Formula & Case & Functional & Remark & ¹³C isotropic hyperfine parameter a$_{iso}$ [MHz] & Axial component b of the carbon-13 hyperfine tensor (A∥ = a + 2b) [MHz] & Voronoi spin population of the atom [electrons] \\
\hline
4H-carborundum & point defect Ti$_{i}$, 4H polytype, charge 0, spin 1, about Cs symmetry, nucleus: C with 4 Si at 1.83 to 1.98 Å and 1 Ti at 2.13 Å, 2.13 Å from the atom with the most spin & DD-PBE0 on HSE06 geometries & the ground state is unsure & -3.83 & -1.91 & 0.123 \\